Computed values

DFT (r2SCAN) predicts that LaAuGe3 [Cmcm] has a reflectance (450 nm) of 61 %, a reflectance (550 nm) of 61 %, a reflectance (633 nm) of 65 % and a reflectance (650 nm) of 66 %.

DFT (r2SCAN) gives HfFeSb [F-43m] a reflectance (450 nm) of 44 %, a reflectance (550 nm) of 41 %, a reflectance (633 nm) of 43 % and a reflectance (650 nm) of 43 %.

DFT (r2SCAN) gives TiNiSi-type YbPdSn a reflectance (450 nm) of 47 %, a reflectance (550 nm) of 46 %, a reflectance (633 nm) of 53 % and a reflectance (650 nm) of 53 %.

DFT (r2SCAN) predicts that YCu2Ga5 [Immm] has a reflectance (450 nm) of 69 %, a reflectance (550 nm) of 70 %, a reflectance (633 nm) of 67 % and a reflectance (650 nm) of 66 %.

r2SCAN+rVV10 predicts that Ti2Se2S [R-3m] has a reflectance (450 nm) of 39 %, a reflectance (550 nm) of 39 %, a reflectance (633 nm) of 39 % and a reflectance (650 nm) of 39 %.

DFT (r2SCAN) gives Y5Ga2Sb [I4/mcm] a reflectance (450 nm) of 34 %, a reflectance (550 nm) of 47 %, a reflectance (633 nm) of 50 % and a reflectance (650 nm) of 51 %.

DFT (r2SCAN) gives Ag3HfF8 [Pm-3m] a reflectance (450 nm) of 9 %, a reflectance (550 nm) of 7 %, a reflectance (633 nm) of 6 % and a reflectance (650 nm) of 6 %.

r2SCAN+rVV10 gives La4Pd3Sb8 [P-4m2] a reflectance (450 nm) of 39 %, a reflectance (550 nm) of 41 %, a reflectance (633 nm) of 50 % and a reflectance (650 nm) of 53 %.

DFT (r2SCAN) gives Nb2PdSn [P21/m] a reflectance (450 nm) of 54 %, a reflectance (550 nm) of 58 %, a reflectance (633 nm) of 61 % and a reflectance (650 nm) of 61 %.

r2SCAN+rVV10 predicts that Ba3InBi [C2/m] has a reflectance (450 nm) of 38 %, a reflectance (550 nm) of 39 %, a reflectance (633 nm) of 41 % and a reflectance (650 nm) of 42 %.

DFT (r2SCAN) predicts that YIrB4 [Cmmm] has a reflectance (450 nm) of 41 %, a reflectance (550 nm) of 35 %, a reflectance (633 nm) of 32 % and a reflectance (650 nm) of 32 %.

DFT (r2SCAN) predicts that Ba4Ag3Zn [Pmm2] has a reflectance (450 nm) of 43 %, a reflectance (550 nm) of 53 %, a reflectance (633 nm) of 61 % and a reflectance (650 nm) of 63 %.

r2SCAN+rVV10 gives LaYCu2Bi4 [P4mm] a reflectance (450 nm) of 55 %, a reflectance (550 nm) of 52 %, a reflectance (633 nm) of 52 % and a reflectance (650 nm) of 52 %.

DFT (r2SCAN) gives Sc6GeAs2Se3 [C2/m] a reflectance (450 nm) of 34 %, a reflectance (550 nm) of 36 %, a reflectance (633 nm) of 36 % and a reflectance (650 nm) of 36 %.

DFT (r2SCAN) predicts that YZrP [I4/mmm] has a reflectance (450 nm) of 43 %, a reflectance (550 nm) of 48 %, a reflectance (633 nm) of 47 % and a reflectance (650 nm) of 48 %.

DFT (r2SCAN) gives Zr4CuO2 [Cmcm] a reflectance (450 nm) of 52 %, a reflectance (550 nm) of 55 %, a reflectance (633 nm) of 55 % and a reflectance (650 nm) of 55 %.

DFT (r2SCAN) predicts that ErPtSn [P-62m] has a reflectance (450 nm) of 40 %, a reflectance (550 nm) of 47 %, a reflectance (633 nm) of 55 % and a reflectance (650 nm) of 55 %.

DFT (r2SCAN) predicts that TiTaCo [Fmmm] has a reflectance (450 nm) of 57 %, a reflectance (550 nm) of 58 %, a reflectance (633 nm) of 60 % and a reflectance (650 nm) of 60 %.

DFT (r2SCAN) gives TaVRh2 [P4/mmm] a reflectance (450 nm) of 58 %, a reflectance (550 nm) of 55 %, a reflectance (633 nm) of 57 % and a reflectance (650 nm) of 57 %.

DFT (r2SCAN) predicts that CaNi5Ga7 [Imm2] has a reflectance (450 nm) of 47 %, a reflectance (550 nm) of 49 %, a reflectance (633 nm) of 56 % and a reflectance (650 nm) of 58 %.

DFT (r2SCAN) gives MnPt2Au [P4/mmm] a reflectance (450 nm) of 63 %, a reflectance (550 nm) of 63 %, a reflectance (633 nm) of 60 % and a reflectance (650 nm) of 59 %.

DFT (r2SCAN) gives Mg6Pt5Cu [P2/m] a reflectance (450 nm) of 62 %, a reflectance (550 nm) of 62 %, a reflectance (633 nm) of 67 % and a reflectance (650 nm) of 67 %.

DFT (r2SCAN) predicts that BaPd4CuSb2 [R-3m] has a reflectance (450 nm) of 42 %, a reflectance (550 nm) of 52 %, a reflectance (633 nm) of 52 % and a reflectance (650 nm) of 52 %.

DFT (r2SCAN) gives Pd12In3Sb [P4/mmm] a reflectance (450 nm) of 63 %, a reflectance (550 nm) of 64 %, a reflectance (633 nm) of 64 % and a reflectance (650 nm) of 64 %.

DFT (r2SCAN) predicts that Hf4CuIn [P4/mmm] has a reflectance (450 nm) of 54 %, a reflectance (550 nm) of 55 %, a reflectance (633 nm) of 53 % and a reflectance (650 nm) of 52 %.

DFT (r2SCAN) predicts that La3Ir2PtZn3 [P-62m] has a reflectance (450 nm) of 52 %, a reflectance (550 nm) of 54 %, a reflectance (633 nm) of 57 % and a reflectance (650 nm) of 58 %.

DFT (r2SCAN) gives Ca2Ir2Sn3 [C2/m] a reflectance (450 nm) of 44 %, a reflectance (550 nm) of 47 %, a reflectance (633 nm) of 46 % and a reflectance (650 nm) of 46 %.

DFT (r2SCAN) gives BaMg4Zn9 [I4/mcm] a reflectance (450 nm) of 72 %, a reflectance (550 nm) of 68 %, a reflectance (633 nm) of 68 % and a reflectance (650 nm) of 68 %.

DFT (r2SCAN) predicts that Hf2Pt9In [P4/mmm] has a reflectance (450 nm) of 61 %, a reflectance (550 nm) of 61 %, a reflectance (633 nm) of 60 % and a reflectance (650 nm) of 59 %.

DFT (r2SCAN) predicts that ScZn4 [I4/mmm] has a reflectance (450 nm) of 49 %, a reflectance (550 nm) of 48 %, a reflectance (633 nm) of 57 % and a reflectance (650 nm) of 59 %.

DFT (r2SCAN) predicts that YPd7Zn5 [Imm2] has a reflectance (450 nm) of 53 %, a reflectance (550 nm) of 57 %, a reflectance (633 nm) of 58 % and a reflectance (650 nm) of 59 %.

DFT (r2SCAN) predicts that Rh2InP [Pmmn] has a reflectance (450 nm) of 49 %, a reflectance (550 nm) of 53 %, a reflectance (633 nm) of 53 % and a reflectance (650 nm) of 53 %.